DFT results

At the r2SCAN+U level, monoclinic BaCo4O7Yb in Cc shows an EFG tensor eigenvalue V_zz for Ba of -4.20 ×10²¹ V/m², a (V_xx − V_yy)/V_zz at the Ba site of 0.86, an absolute value of the nuclear quadrupole coupling constant of barium of 24.0 MHz and a highest-frequency Ba NQR line of 13.4 MHz.

At the r2SCAN level, tetragonal B2FeMnY in I-4m2 shows an EFG tensor eigenvalue V_zz for Y of -7.63 ×10²¹ V/m², a (V_xx − V_yy)/V_zz at the Y site of 0.00, an EFG tensor eigenvalue V_zz for Mn of 3.32 ×10²¹ V/m², a (V_xx − V_yy)/V_zz at the Mn site of 0.00, an absolute value of the nuclear quadrupole coupling constant of manganese of 26.5 MHz and a highest-frequency Mn NQR line of 7.95 MHz.

According to r2SCAN, Li4CoH6 in P4/mnc has an EFG tensor eigenvalue V_zz for Li of -0.27 ×10²¹ V/m², a (V_xx − V_yy)/V_zz at the Li site of 0.03, an absolute value of the nuclear quadrupole coupling constant of lithium of 0.257 MHz, a highest-frequency Li NQR line of 0.129 MHz, an EFG tensor eigenvalue V_zz for Co of -0.48 ×10²¹ V/m² and a (V_xx − V_yy)/V_zz at the Co site of 0.00.

At the r2SCAN+rVV10 level, tetragonal Cl8PbSr3 in I4/mmm shows an EFG tensor eigenvalue V_zz for Pb of 0.093 ×10²¹ V/m², a (V_xx − V_yy)/V_zz at the Pb site of 0.00, an EFG tensor eigenvalue V_zz for Cl of 1.91 ×10²¹ V/m², a (V_xx − V_yy)/V_zz at the Cl site of 0.01, an absolute value of the nuclear quadrupole coupling constant of chlorine of 3.77 MHz and a highest-frequency Cl NQR line of 1.88 MHz.

According to r2SCAN, tetragonal CuIn2LaNi in P4/nmm has an EFG tensor eigenvalue V_zz for La of 5.25 ×10²¹ V/m², a (V_xx − V_yy)/V_zz at the La site of 0.00, an absolute value of the nuclear quadrupole coupling constant of lanthanum of 26.1 MHz, a highest-frequency La NQR line of 5.60 MHz, an EFG tensor eigenvalue V_zz for Ni of -0.16 ×10²¹ V/m² and a (V_xx − V_yy)/V_zz at the Ni site of 0.00.

At the r2SCAN level, orthorhombic Co3Mn2Zn3 in Pmmm shows an EFG tensor eigenvalue V_zz for Mn of 2.24 ×10²¹ V/m², a (V_xx − V_yy)/V_zz at the Mn site of 0.77, an absolute value of the nuclear quadrupole coupling constant of manganese of 17.9 MHz and a highest-frequency Mn NQR line of 4.91 MHz.

According to r2SCAN, Dy3CuSnS7 in P63 has an EFG tensor eigenvalue V_zz for Cu of 9.70 ×10²¹ V/m², a (V_xx − V_yy)/V_zz at the Cu site of 0.00, an absolute value of the nuclear quadrupole coupling constant of copper of 51.6 MHz, a highest-frequency Cu NQR line of 25.8 MHz, an EFG tensor eigenvalue V_zz for Sn of -3.28 ×10²¹ V/m² and a (V_xx − V_yy)/V_zz at the Sn site of 0.00.

According to r2SCAN, tetragonal InNb2Rh2 in P4/mbm has an EFG tensor eigenvalue V_zz for Nb of 10.5 ×10²¹ V/m², a (V_xx − V_yy)/V_zz at the Nb site of 0.01, an absolute value of the nuclear quadrupole coupling constant of niobium of 81.6 MHz, a highest-frequency Nb NQR line of 13.6 MHz, an EFG tensor eigenvalue V_zz for Rh of -3.62 ×10²¹ V/m² and a (V_xx − V_yy)/V_zz at the Rh site of 0.11.